rock-salt MgO with 2 Zr and 4 Li on Mg sites in a 16-formula-unit supercell, energetically most favorable arrangement found, stress-free cell (C2/m); r2SCAN+rVV10 (remark: not checked against measurements); mean bond length of Li: 2.138 Å; shortest bond of Li: 2.035 Å; effective coordination number of Li: 5.4; largest displacement of Li from its ideal site: 0.20 Å; mean bond length of Mg: 2.096 Å; shortest bond of Mg: 2.018 Å
rutile GeO₂ (space group P4₂/mnm), (Ga_Ge–V_O) defect complex, ground-state structure at each charge state q; HSE06 (remark: not checked against measurements); lowest principal value of the elastic dipole (positive if it expands the crystal) (charge -1, Fermi level at the valence band top): -0.1 eV; middle principal value of the elastic dipole (positive if it expands the crystal) (charge -1, Fermi level at the valence band top): 5.2 eV; highest principal value of the elastic dipole (positive if it expands the crystal) (charge -1, Fermi level at the valence band top): 9.4 eV
bilayer of GaSe-type GaInSe2 (Se-In-Ga-Se from the bottom) on ZrSe2 with its upper layer shifted 7/12 of the cell's long diagonal from AbC CaaC stacking, bottom-up site labels, anion sites upper case, layers lattice-matched by strain, AbC AbbA located at 1/3; r2SCAN+rVV10 (remark: not checked against measurements); energy relative to AbC AbbA stacking: 17.07 meV per unit cell; interlayer spacing between the facing atomic planes: 3.258 Å; electrostatic potential step (vacuum above minus below): 302.4 mV
wurtzite AlN, (Ti_Al–Hᵢ) defect complex, total spin moment of 0 μB in the +2 charge state and 1 μB in the +1 charge state, with a metastable structure in the +2 charge state; r²SCAN (remark: one charge is never the lowest (negative U); the pair isn't bound at some charges); mass-weighted displacement ΔQ between the charge states (+2/+1): 1.23 amu^½ Å; largest displacement of an atom between the charge states (+2/+1): 0.11 Å
O-substituted 2H-WSe₂ (P63/mmc, 2.08% of Se replaced, N_O = 6.7×10²⁰ cm⁻³), layered crystal in bulk form, neutral dopant superlattice, r2SCAN+rVV10 cell parameters of the undoped host, SOC excluded; r2SCAN on r2SCAN+rVV10 geometries (remark: not checked against measurements); number of free carriers per dopant in the host's bands: 0.00
S-adsorbed Au(100) (θ = 3.0 S/nm², initially adsorbate-free surface), periodic surface cell, 1.34 nm² in area; r2SCAN+rVV10 (remark: this method missed its lab check on level shifts); work function: 5.31 eV; change in work function from the unmodified surface: 0.19 eV
intermediate of the gas-phase reaction Ru(C2H5)Cp(CO)2 + Si(NH2)4 → Ru(C2H5)(NH2)(CO)2 + Si(NH2)3(cyclo[CHCHCHCHCH]), singlet, with both the old and the new bonds; second reactant: a molecular model of an amino group; surface modeled: silicon nitride; r2SCAN-D4//ωB97X-D3(BJ) (remark: not checked against measurements); enthalpy at 298 K relative to the separated reactants: 76.6 kJ/mol
gaseous ReO(NMe2), name: (dimethylamido)oxorhenium; G0W0@ωB97X-D3(BJ)//ωB97X-D3(BJ) (remark: not checked against measurements); binding energy of occupied level 19 (counted from the highest, with levels of like energy grouped): 24.0 eV; binding energy of occupied level 20 (counted from the highest, with levels of like energy grouped): 27.8 eV; binding energy of occupied level 21 (counted from the highest, with levels of like energy grouped): 28.7 eV
Cl-adsorbed diamond(100) (θ = 15.8 Cl/nm², clean starting surface: 2×1, symmetric dimers), reaction Cl(g) → Cl(surface), periodic surface cell, 1.01 nm² in area; RPBE//r2SCAN+rVV10 (remark: r2SCAN+rVV10 missed its lab check on metals; a rebuilt layer, which a real surface needn't reach; r2SCAN+rVV10's magnetism here may be an artefact); mean reaction energy (from zero up to this coverage): -1.92 eV
amorphous Si₂N₂O surface with 1.7 NH₂/nm², 3.4 OH/nm² and 3.4 NH/nm², etch step (*NH)2(*O)Si(OH) + HF(g) → (*NH)2SiF(OH) + *OH (HF breaking the Si-O back bond), 1.18 nm² slab cell, reaction at the Si with starting bonds of 1.62 and 1.66 Å to O and 1.70 and 1.73 Å to N, of which the 1.66 Å one is cleaved; RPBE//r2SCAN+rVV10 (remark: not checked against measurements; its edge-sharing tetrahedra may be unusually reactive; one patch of a glass that a learned potential made; one site of one small amorphous model; the product has a lower form; the surface is metastable, as it has a lower form); reaction energy (from the separated reactants to the product): -0.28 eV
a-In–Ga–Zn–O with cation ratio In:Ga:Zn = 3:1:1, O atom (bonded to 3 In and 1 Zn; 3.15 Å from the defect) at an O vacancy holding one H (charge -1; as H on metal; the missing O was bonded to 3 In and 1 Zn; nearest metals In at 2.0 Å, Zn at 2.2 Å, In at 2.3 Å, In at 2.3 Å and Ga at 3.0 Å); r²SCAN (remark: not checked against measurements; a learned potential made the glass; it may ionize in a larger cell; metals trap two of the electrons, and in HSE06 such forms are almost never as stable as charge +1; includes a lasting rearrangement of the glass; without the cell's charged background, about 0.2 eV higher per unit of positive charge; with the core hole its sign may differ); initial-state O 1s binding-energy shift (relative to its element's mean in the defect-free film): -0.47 eV; initial-state O 1s binding-energy shift (relative to the same atom without the defect): -0.14 eV
AlHI₂* → AlI₂* + H*, Al/Cu-terminated θ-CuAl₂(101); rev-vdW-DF2 (remark: this method puts whole depositions too far uphill); reaction energy (each species adsorbed separately): -0.09 eV
amorphous As2Se3, reaction As-As + HF → As-F + H-As of one molecule with one As-As bond, at one 2.46 Å bond picked as typical, with the attacked As bonded to 2 Se and 1 As, and the leaving As to 2 Se and 1 As at angles of 88° and 105° to the bond; r2SCAN+rVV10 (remark: not checked against measurements; a learned potential made the glass); energy of the molecule beside the bond before it reacts (relative to the free gas and the empty glass): -0.45 eV
cubic CoAl (space group Pm3̄m), strained along the (100) plane normal, no lateral cell relaxation; r²SCAN (remark: run without spin, though a magnetic state lies lower at the highest stress; past the first instability in r2SCAN); volume change (at 30% tensile strain): 30.0 %; volume change (at 33% tensile strain): 33.0 %; volume change (at 36% tensile strain): 36.0 %; volume change (at 39% tensile strain): 39.0 %; volume change (at 42% tensile strain): 42.0 %; volume change (at 45% tensile strain): 45.0 %
α-Al2O3 (space group R-3c), C on Al's site next to Ge on Al's site, charge -1, spin 1/2, about C3 symmetry, nucleus: O with 4 Al at 1.89 to 2.00 Å, 2.67 Å from the atom with the most spin, mean of 3 alike; PBEsol on HSE06 geometries (remark: this charge is never the stable one); isotropic ¹⁷O hyperfine coupling a: -34.4 MHz; axial ¹⁷O hyperfine coupling b (A∥ = a + 2b): -6.28 MHz; quadrupole coupling eQVzz/h of ¹⁷O: 1.92 MHz; net spin on the atom (in its Voronoi cell): 0.051 electrons
wurtzite GaN, (Sn_Ga–V_Ga) defect complex, charge 0, spin 1, about Cs symmetry, nucleus: Ga with 4 N at 1.93 to 1.95 Å, 1.93 Å from the atom with the most spin, mean of 2 alike; PBEsol on HSE06 geometries (remark: the isotropic part lacks core polarization); isotropic ⁶⁹Ga hyperfine coupling a: -43.5 MHz; axial ⁶⁹Ga hyperfine coupling b (A∥ = a + 2b): 0.19 MHz
CH₃OH* dissociation to CH₂OH* + H* on F/Rh(111) with 11.9 F atoms/nm², slab area 1.01 × 10⁻¹⁴ cm² per cell; harmonic transition-state theory on optB88-vdW//rev-vdW-DF2 (remark: the same calculation in rev-vdW-DF2 missed its lab check on clean surfaces' barriers; the barrier may be too high, as the path starts above the reactants' lowest state; any barrier to entering the layer is left out; only an estimate, as no saddle converged); log10 of the reaction probability per collision from the gas (300 °C, if the layer doesn't block it): -5.7
bare (110) surface of rutile TiO₂, band of the Mo-O stretch of O bonded to Mo and Ti (mixed with the symmetric Mo-O stretch of O bonded to Mo and two Ti; one mode per cell) at the reacting site after the step MoO2Cl2 → MoO2Cl* + Cl*, computational cell 1.1 nm² in area; GGA-PBEsol (remark: the product may have lower forms); mean length of the stretching bonds: 1.824 Å
rutile SnO₂, (F_O–Ga_Sn) defect complex, charge +1, spin 1/2, about Cs symmetry, nucleus: Sn with 6 O at 2.05 to 2.09 Å, 4.86 Å from the atom with the most spin, mean of 2 alike; PBEsol on HSE06 geometries (remark: the isotropic part lacks core polarization); isotropic ¹¹⁹Sn hyperfine coupling a: 21.1 MHz; axial ¹¹⁹Sn hyperfine coupling b (A∥ = a + 2b): -0.17 MHz
β-Ga₂O₃, (Mg_Ga–Si_Ga) defect complex, charge +1, spin 1/2, on the Ga site with 4 O at a mean 1.84 Å and the Ga site with 6 O at a mean 2.00 Å, about C1 symmetry, nucleus: Ga with 6 O at 1.94 to 2.09 Å, 2.09 Å from the atom with the most spin; DD-PBE0 on HSE06 geometries (remark: the isotropic part lacks core polarization); isotropic ⁶⁹Ga hyperfine coupling a: -43.3 MHz; axial ⁶⁹Ga hyperfine coupling b (A∥ = a + 2b): -0.42 MHz
Mo2C (space group Pbcn), Cl migration by the interstitial mechanism, in the slowest direction, along [010]; PBEsol + harmonic transition-state theory on rescaled r2SCAN geometries and vibrations (remark: not checked against measurements; the lowest interstitial has a host atom off its site, which may take a high barrier to reach; in the undisturbed crystal it would dissolve less, bind to vacancies more strongly and perhaps move faster; the small cell strains the saddle, raising its energy; one saddle of the network is mostly a move of host atoms, with an assumed prefactor; most of the impurity would be trapped at vacancies, so a measured diffusivity would be lower; reaching this path from the most stable site may cost more); log10 of the diffusivity in m²/s (100 °C): -41.5; log10 of the diffusivity in m²/s (400 °C): -25.9; log10 of the diffusivity in m²/s (800 °C): -18.7; activation energy of diffusion (Arrhenius slope at 400 °C): 2.58 eV; log10 of the diffusion prefactor D0 in m²/s (400 °C): -6.6
(1̄11)-oriented monoclinic ZrO₂ after surface hydroxylation (4.5 × 10¹⁴ OH/cm² in bridging sites), surface O atom (bonded to 3 Zr, and to Zr of the adsorbate; 0.8 Å below the adsorbate-free surface's top heavy atom) beside intact adsorbed Zr(NEtMe)4, adsorbed at a surface density of 0.75 × 10¹⁴ per cm²; r2SCAN on r2SCAN+rVV10 geometries (remark: a bond of the surface opens); Bader charge of O (ground state): -1.36 e; Bader charge of O (with the core hole, counting its charge): -0.84 e
a-SiO₂ with a free-OH surface coverage of 1.4 groups/nm², etch step (*O)3Si(OH) + HF(g) + H2O(g) → (*O)3SiF + H2O(g) + H2O(g) (HF replacing OH, with H2O as the proton's relay), initial coordination shell of the reacting Si: 4 O at 1.62, 1.63, 1.65 and 1.66 Å, scissile bond 1.62 Å, supercell area 1.45 nm²; HSE06-D3(BJ)//r2SCAN+rVV10 with a ωB97M-V cluster correction (remark: not checked against measurements; one patch of a glass that a learned potential made; one site of one small amorphous model; the surface is metastable, as it has a lower form); co-adsorption energy of both molecules before reaction (negative if bound): -1.19 eV; reaction energy (from the separated reactants to the separated products): -0.37 eV; reaction energy (from the separated reactants to the adsorbed products, before desorption): -1.06 eV; desorption energy of both gaseous products: 0.68 eV
aqueous reaction of the HF₂⁻ anion with Zn(OH)(H₂O)₂-OSn(OH)₃ (a model cluster for oxides of In, Ga, Zn or Sn, including IGZO and ITO) that breaks the Zn-O bond, microsolvated by 3 extra waters, 1 mol/L etchant, metal binds the entering ligand first; ωB97M-V/C-PCM//B3LYP-D4 (remark: this method missed its lab check; the change with temperature is unreliable; the metal has fewer neighbors than in many solids, so may react far more easily than its film; the metal may hold too few waters; ωB97M-V's barriers on metals are below measured ones; forms with a further bridge, which can be much lower, were left out); log10 of the Eyring rate per bond in s⁻¹ (80 °C, 1 mol/L of etchant): 5.9
amorphous oxide of In and Zn in the atomic ratio 1:5, Zn atom (neighbours O at 1.90, 1.95, 1.97 and 2.04 Å; nearest metal Zn at 2.68 Å), no defects, quench #6; r2SCAN ΔSCF (remark: not checked against measurements; a learned potential made the glass); core-level Zn 2p binding-energy shift (relative to its element's mean in the defect-free film): -0.21 eV
2H-MoTe₂, point defect Pt_Mo; HSE06 (remark: a charge may not be stable); emission width at 300 K (hole capture at charge -1): 0.23 eV
solid Sm(C5H4SiMe3)3 (C5H4SiMe3 has SMILES C[Si](C)(C)c1cc[cH-]c1), crystalline molecular solid, Pbca phase, Z = 8 per primitive cell; r2SCAN-D4//rev-vdW-DF2 (remark: the same calculation in rev-vdW-DF2 missed its lab check on differences between like compounds); static sublimation energy (no vibrations): 130.3 kJ/mol; sublimation enthalpy at 298 K (estimated as the static energy minus 2RT): 125.3 kJ/mol; D4 dispersion part of the static sublimation energy: 96.7 kJ/mol
the reaction (CH3)2NNH2* → N(CH3)2* + NH2* on Ru(0001) precovered with 3.1 Me-amd per nm², 1.59 nm² cell, Me-amd: N,N'-dimethylacetamidinate; RPBE//rev-vdW-DF2 (remark: the barrier may be too high, as the path starts above the reactants' lowest state); energy of the transition state relative to the gas-phase reactant: 3.04 eV
zinc-blende BN, point defect Wᵢ, electrically neutral; HSE06 (partly with r2SCAN force constants) + T-matrix and Boltzmann transport (remark: the same calculation in r2SCAN missed its lab check; from a small supercell, whose images affect the defect strongly); threshold defect concentration (lowering the lattice thermal conductivity at 300 K by 10%): 8.2e+17 cm⁻³; threshold defect concentration (lowering the lattice thermal conductivity at 300 K by 50%): 1.3e+19 cm⁻³
GaN with 16.7% cation-site Cr doping in the layered-hexagonal (h-BN-type) phase, layers held planar, zero external stress, random alloy modelled by one Ga₄₀Cr₈N₄₈ SQS; r²SCAN (remark: not checked against measurements); energy relative to the wurtzite phase: 345.2 meV per formula unit
gaseous Ti(OMe)4, name: tetramethoxotitanium; G0W0@ωB97X-D3(BJ)//ωB97X-D3(BJ) (remark: not checked against measurements); binding energy of occupied level 7 (counted from the highest, with levels of like energy grouped): 15.6 eV; binding energy of occupied level 8 (counted from the highest, with levels of like energy grouped): 21.8 eV; binding energy of occupied level 9 (counted from the highest, with levels of like energy grouped): 30.0 eV
cyclo[CH(SiCl₂)CHCHCHCH]* on Mo/Si-terminated MoSi₂ (110) (tetragonal phase); r2SCAN+rVV10//rev-vdW-DF2 (remark: the same calculation in rev-vdW-DF2 missed its lab check); formation energy (against HCl(g), SiH4(g), CH4(g) and H2(g)): 2.28 eV